Calculated properties

We ran PET-OMat-S (machine-learned potential) on Co2Ni2Pt in #166 ((0001) biaxial strain, ε = +0.8%) and found that its energy relative to the unstrained cell is 2.094 meV/atom and its mean in-plane stress, positive in tension is 3.409 GPa.